Computed values

HgTeI (C2/m) by r2SCAN+SOC -> valence spin splitting 0.00 meV, valence spin splitting coefficient α 0.00 eV Å, conduction spin splitting 0.00 meV, conduction spin splitting coefficient α 0.00 eV Å
LuBi$_{2}$O$_{4}$I (P4/mmm) by r2SCAN+SOC -> valence spin splitting 0.00 meV, valence spin splitting coefficient α 0.00 eV Å, conduction spin splitting 0.00 meV, conduction spin splitting coefficient α 0.00 eV Å
Rb$_{2}$CeSnS$_{4}$ (P2/m) by r2SCAN+SOC -> valence spin splitting 0.00 meV, valence spin splitting coefficient α 0.00 eV Å, conduction spin splitting 0.00 meV, conduction spin splitting coefficient α 0.00 eV Å
CsK$_{2}$OCl (P4/mmm) by r2SCAN+SOC -> valence spin splitting 0.00 meV, valence spin splitting coefficient α 0.00 eV Å, conduction spin splitting 0.00 meV, conduction spin splitting coefficient α 0.00 eV Å
Rb$_{3}$AcBi$_{2}$O$_{6}$ (P$\bar{3}$m1) by r2SCAN+SOC -> valence spin splitting 0.00 meV, valence spin splitting coefficient α 0.00 eV Å, conduction spin splitting 0.00 meV, conduction spin splitting coefficient α 0.00 eV Å
Rb$_{2}$Y$_{2}$TiSe$_{6}$ (C2/m) by r2SCAN+SOC -> valence spin splitting 0.00 meV, valence spin splitting coefficient α 0.00 eV Å, conduction spin splitting 0.00 meV, conduction spin splitting coefficient α 0.00 eV Å
Cs$_{2}$CaMgSb$_{2}$ (P$\bar{4}$m2) by r2SCAN+SOC -> valence spin splitting 0.00 meV, conduction spin splitting 0.00 meV, conduction spin splitting coefficient α 0.12 eV Å
RbGaHfBr6 (P-31c) by r2SCAN+SOC -> valence spin splitting 0.00 meV, valence spin splitting coefficient α 0.00 eV Å, conduction spin splitting 0.00 meV, conduction spin splitting coefficient α 0.00 eV Å
durangite (NaAl(AsO$_{4}$)F) by r2SCAN+SOC -> valence spin splitting 0.00 meV, valence spin splitting coefficient α 0.00 eV Å, conduction spin splitting 0.00 meV, conduction spin splitting coefficient α 0.00 eV Å
CaBi$_{2}$SnO$_{8}$ (Cmmm) by r2SCAN+SOC -> valence spin splitting 0.00 meV, valence spin splitting coefficient α 0.00 eV Å, conduction spin splitting 0.00 meV, conduction spin splitting coefficient α 0.00 eV Å
Ca$_{2}$GeAs$_{2}$ (Cmc2$_{1}$) by r2SCAN+SOC -> valence spin splitting 15 meV, conduction spin splitting 0.00 meV
TlBiP$_{2}$Se$_{6}$ (P2$_{1}$/c) by r2SCAN+SOC -> valence spin splitting 0.00 meV, valence spin splitting coefficient α 0.00 eV Å, conduction spin splitting 0.00 meV, conduction spin splitting coefficient α 0.00 eV Å
C$_{16}$H$_{12}$N$_{2}$S (P$\bar{1}$) by r2SCAN+SOC -> valence spin splitting 0.00 meV, valence spin splitting coefficient α 0.00 eV Å, conduction spin splitting 0.00 meV, conduction spin splitting coefficient α 0.00 eV Å
Bi$_{2}$O$_{2}$ICl (P4mm) by r2SCAN+SOC -> valence spin splitting 14 meV, valence spin splitting coefficient α 0.41 eV Å, conduction spin splitting 39 meV, conduction spin splitting coefficient α 0.58 eV Å
Rb$_{3}$ScCl$_{6}$ (Fm$\bar{3}$m) by r2SCAN+SOC -> valence spin splitting 0.00 meV, valence spin splitting coefficient α 0.00 eV Å, conduction spin splitting 0.00 meV, conduction spin splitting coefficient α 0.00 eV Å
Sr3P4 (Fdd2) by r2SCAN+SOC -> valence spin splitting 0.00 meV, conduction spin splitting 0.00 meV
C$_{9}$H$_{8}$N$_{3}$O$_{5}$SV (P2$_{1}$/m) by r2SCAN+SOC -> valence spin splitting 0.00 meV, valence spin splitting coefficient α 0.00 eV Å, conduction spin splitting 0.00 meV, conduction spin splitting coefficient α 0.00 eV Å
Y$_{2}$Bi$_{2}$O$_{7}$ (P2$_{1}$) by r2SCAN+SOC -> valence spin splitting 3 meV, conduction spin splitting 5 meV
K$_{6}$Mg$_{2}$O$_{5}$ (C2/m) by r2SCAN+SOC -> valence spin splitting 0.00 meV, valence spin splitting coefficient α 0.00 eV Å, conduction spin splitting 0.00 meV, conduction spin splitting coefficient α 0.00 eV Å
Li$_{6}$NClF$_{2}$ (C2/m) by r2SCAN+SOC -> valence spin splitting 0.00 meV, valence spin splitting coefficient α 0.00 eV Å, conduction spin splitting 0.00 meV, conduction spin splitting coefficient α 0.00 eV Å
Al$_{2}$O$_{3}$ (P2$_{1}$/m) by r2SCAN+SOC -> valence spin splitting 0.00 meV, valence spin splitting coefficient α 0.00 eV Å, conduction spin splitting 0.00 meV, conduction spin splitting coefficient α 0.00 eV Å
Ag3ScCl6 (R-3) by r2SCAN+SOC -> valence spin splitting 0.00 meV, valence spin splitting coefficient α 0.00 eV Å, conduction spin splitting 0.00 meV, conduction spin splitting coefficient α 0.00 eV Å
RbRuAsO$_{6}$ (P312) by r2SCAN+SOC -> valence spin splitting 11 meV, conduction spin splitting 150 meV
Na$_{3}$AlSe$_{3}$ (P2$_{1}$/c) by r2SCAN+SOC -> valence spin splitting 0.00 meV, valence spin splitting coefficient α 0.00 eV Å, conduction spin splitting 0.00 meV, conduction spin splitting coefficient α 0.00 eV Å